DFT results

Compound & Space group & Method & Width of hyperbolic range [eV] & Mean interband ε2 from 800 to 2500 nm \\
\hline
ZnIr3Hf4 & I4/mmm, no. 139 & r2SCAN & 0.00 & 33 \\
Ba2Ag3Zn4In & P-4m2 & r2SCAN & 0.00 & 45 \\
Mg3Ca & P63/mmc, no. 194 & r2SCAN & 0.00 & 42 \\
NiZn2Al6 & P-62m & r2SCAN & 0.00 & 45 \\
In2RhMg5 & I4/mmm, no. 139 & r2SCAN & 0.00 & 53 \\
Ga3AuSr & Cmcm, no. 63 & r2SCAN & 0.00 & 35 \\
Au5AgPd6 & P2/m, no. 10 & r2SCAN & 0.00 & 25 \\
Cu5Zn7Ga & Imm2 & r2SCAN & 0.00 & 82 \\